Computed values

When two-layer pseudowollastonite (CaSiO3) (space group #15) (uniaxial ε_[001] = +2.4%, ε⊥ = 0) is calculated with r²SCAN, the softest optical mode frequency at q = 0 (negative if unstable) is 71.73 cm-1, the mean high-frequency relative permittivity is 2.701 and the directionally averaged long-wavelength refractive index is 1.644. Experiment gives unstrained CaSiO3 (pseudowollastonite, C2/c) a refractive index of 1.611 (at 589 nm). We ran r2SCAN+D3(BJ) on S6 Sn1 Ti1 Zr1 (space group #8) and found that its softest optical mode frequency at q = 0 (negative if unstable) is 23.10 cm-1. When MgPbZnSe3 (space group P3m1) (on the lattice of MgHgZnSe3) is calculated with GGA-PBEsol, the softest optical mode frequency at q = 0 (negative if unstable) is -25.69 cm-1. We ran PET-OMAD-S (machine-learned potential) on ordered SiSe1.5S0.5 (space group #42) and found that its softest optical mode frequency at q = 0 (negative if unstable) is -168.7 cm-1.